Computed values

monoclinic hafnium oxide (space group P2_1/c), In_Hf by HSE (remark: a charge may not be stable; the host's gap may be too narrow; not checked against measurements) => E(2+/+) - E_VBM 0.21 eV, E_CBM - E(2+/+) 5.47 eV
Si-for-Mo substitution in a freestanding 2H-phase MoS2 monolayer by dielectric-dependent range-separated hybrid r2SCAN (remark: such values missed their lab check) => E(-/2-) - E_VBM 2.34 eV, E_CBM - E(-/2-) 0.41 eV, defect level ε(-1/-2) with respect to the vacuum level -4.32 eV
tungstenite (tungsten disulfide) (space group P6_3/mmc), Zr_W by HSE (remark: less sure for a partly filled d or f shell) => E(0/-) - E_VBM 0.22 eV, E_CBM - E(0/-) 1.37 eV, E(-/2-) - E_VBM 0.76 eV, E_CBM - E(-/2-) 0.83 eV
hexagonal gallium nitride, nearest-neighbor N_i–H_i pair, ground-state configuration in each charge state by r²SCAN (remark: the pair may not be bound; one charge would lose its carrier to a band; not checked against measurements) => E(2+/+) - E_VBM -0.42 eV, pressure dependence of the (+2/+1) level above EV, d(ET − EV)/dP -10 meV/GPa, shift per unit pressure of the (+2/+1) trap depth measured from the conduction band edge, EC − ET 46 meV/GPa
diamond (carbon), Br_C by HSE (remark: the host's gap may be too narrow) => E(0/-) - E_VBM 4.16 eV, E_CBM - E(0/-) 1.14 eV
hexagonal germanium dioxide, As_i by G0W0 from r2SCAN + r2SCAN relaxation energies (remark: a lower state may be missing; a charge may not be stable; an unsure finite-size correction; the carriers may be the host's own; the host's gap may be too narrow; the carriers probably lie mostly on the host's atoms; not converged with the cell's size; not checked against measurements) => E(5+/3+) - E_VBM 0.33 eV
Zr-substitutional Re in freestanding ML 1T-ZrS2 by dielectric-dependent range-separated hybrid r2SCAN (remark: such values missed their lab check) => E(-/2-) - E_VBM 2.62 eV, E_CBM - E(-/2-) 0.24 eV, defect level ε(-1/-2) with respect to the vacuum level -4.89 eV
β-silicon carbide, B_C by HSE (remark: a lower state may be missing; not checked against measurements) => E(+/0) - E_VBM 0.19 eV, E_CBM - E(+/0) 2.03 eV, E(0/-) - E_VBM 0.68 eV, E_CBM - E(0/-) 1.54 eV [measured: SiC (3C, F-43m): defect level above the valence band 735 meV (for B, acceptor, cubic site, photoluminescence), defect level above the valence band 0.3 eV (for B, acceptor, shallow boron level)]
Zn2SnO4 (space group P4122), Br on O's site, on the 8d site with 3 Zn + 1 Sn neighbours at a mean 2.04 Å by r2SCAN with HSE06 band edges + a hydrogenic model with r2SCAN's band mass (remark: the host's gap may be too narrow; this method missed its lab check) => E(+/0) - E_VBM 3.24 eV, E_CBM - E(+/0) 0.03 eV
wurtzite aluminum nitride, Sr_Al, ground-state configuration in each charge state by r²SCAN (remark: not checked against measurements) => E(+/0) - E_VBM 0.28 eV, pressure dependence of the (+1/0) level above EV, d(ET − EV)/dP -2 meV/GPa, shift per unit pressure of the (+1/0) trap depth measured from the conduction band edge, EC − ET 44 meV/GPa
monoclinic ZrO2 (space group P21/c), Te on O's site, on the O site with 4 Zr neighbours at a mean 2.21 Å, net spin 1 μB at charge +5 and 0 μB at charge +4, in a metastable form at charge +4 by DD-r2SCAN (remark: it has rearranged away from the named sites; one charge is never the lowest (negative U); an unsure charge correction) => E(5+/4+) - E_VBM 1.68 eV, E_CBM - E(5+/4+) 4.34 eV
ordered InAs0.25P0.75 (space group P-43m), Si_P, ordered phase of the alloy by G0W0 from r2SCAN + r2SCAN+rVV10 relaxation energies (remark: not converged with the cell's size; not checked against measurements) => E(0/-) - E_VBM 0.07 eV
low quartz (silica), Fe_Si, spin magnetic moments of 5 and 4 μB in charge states -1 and -2, respectively by DD-r2SCAN => E(-/2-) - E_VBM 8.95 eV, E_CBM - E(-/2-) 1.64 eV
corundum (alumina), Gd_Al by HSE (remark: a charge may not be stable; the host's gap may be too narrow; 4f levels left out) => E(+/0) - E_VBM 0.48 eV, E_CBM - E(+/0) 7.63 eV
MgO (magnesium oxide) (space group Fm-3m), Sc_Mg, ground-state configuration in each charge state by DD-r2SCAN (remark: not checked against measurements) => E(+/0) - E_VBM 7.39 eV, pressure dependence of the (+1/0) level above EV, d(ET − EV)/dP 12 meV/GPa, shift per unit pressure of the (+1/0) trap depth measured from the conduction band edge, EC − ET 53 meV/GPa
α-silicon nitride, Ir_Si, substitutional on Wyckoff letter c (multiplicity 6), nitrogen coordination number 4, mean neighbour distance 1.74 Å by DD-RSH-CAM (remark: spin-orbit coupling matters here, and is left out; less sure for a partly filled d or f shell) => E(+/0) - E_VBM 2.64 eV, E_CBM - E(+/0) 4.61 eV, E(0/-) - E_VBM 3.82 eV, E_CBM - E(0/-) 3.43 eV, E(-/2-) - E_VBM 4.92 eV, E_CBM - E(-/2-) 2.33 eV
ordered Hf0.5Zr0.5O2 (space group P2_1), W_Zr, ordered phase of the alloy by G0W0 from r2SCAN + r2SCAN relaxation energies (remark: spin-orbit coupling matters here, and is left out; less sure for a partly filled d or f shell; the carriers may be the host's own; a charge may not be stable; the host's gap may be too narrow; not converged with the cell's size; not checked against measurements) => E(3-/4-) - E_VBM 5.50 eV
YAG (Y3Al5O12) (space group Ia-3d), As on Y's site by DD-RSH-CAM (remark: the host's gap may be too wide) => E(2+/0) - E_VBM 2.81 eV, E_CBM - E(2+/0) 5.27 eV
germanium-I, Ni_Ge by G0W0 from r2SCAN + r2SCAN relaxation energies (remark: an unsure finite-size correction; spin-orbit coupling matters here, and is left out; less sure for a partly filled d or f shell; a charge may not be stable; not converged with the cell's size; not checked against measurements) => E(-/2-) - E_VBM 0.75 eV [measured: Ge (Fd-3m): defect level above the valence band 0.22 eV (for Ni, double acceptor, first ionization level)]
cubic strontium titanate, Ni_Sr by DD-RSH-CAM (remark: less sure for a partly filled d or f shell; this method missed its lab check) => E(2+/+) - E_VBM 0.62 eV, E_CBM - E(2+/+) 3.65 eV, E(+/0) - E_VBM 1.02 eV, E_CBM - E(+/0) 3.25 eV
2H-WSe2 (space group P63/mmc), interstitial Na by HSE06 + a hydrogenic model with r2SCAN's band mass (remark: a lower state may be missing; this method missed its lab check) => E(+/0) - E_VBM 1.46 eV, E_CBM - E(+/0) 0.06 eV
Co interstitial in hydrogenated amorphous silicon carbonitride (a-SiCN:H, 39 at.% H), ground-state site in each structural model, averaged over models by HSE06 on r2SCAN geometries (remark: not checked against measurements; the glass is a bond-switching model; this method may prefer other sites) => E(2+/+) - E_VBM 0.85 eV, E(0/-) - E_VBM 3.34 eV
WO3 (tungsten trioxide) (space group P2_1/c), Cu_i by HSE (remark: a lower state may be missing; less sure for a partly filled d or f shell; the host's gap is unsure; this method missed its lab check) => E(3+/2+) - E_VBM 1.42 eV, E_CBM - E(3+/2+) 1.69 eV, E(2+/+) - E_VBM 2.12 eV, E_CBM - E(2+/+) 0.99 eV
interstitial O in amorphous In-Ga oxide (In:Ga = 2:1), at a site where it rests at charge 0 as a peroxide ion, with O bonded to Ga at 1.98 Å, In at 2.26 Å, and O bonded to In at 2.22 Å, In at 2.24 Å by HSE (remark: a learned potential made the glass; not checked against measurements, and a related check on crystals missed; one site in one model) => E(0/2-) - E_VBM 1.65 eV